Computed values

formula; symmetry; functional; largest spin moment on one atom [μB]
CrNiO6Sr3; R-3c; PBE+U; 2.030